hexagonal BN, B–N complex (BN–NB), at the measured lattice, charge -1, spin 1/2, about C1 symmetry, nucleus: B with 2 N at 1.38 to 1.47 Å and 1 B at 1.60 Å, 1.6 Å from the atom with the most spin
functional: r2SCAN on HSE06 geometries
remark: this charge is never the stable one
quadrupole coupling eQVzz/h of ¹¹B: 2.68 MHz
net spin on the atom (in its Voronoi cell): 0.249 electrons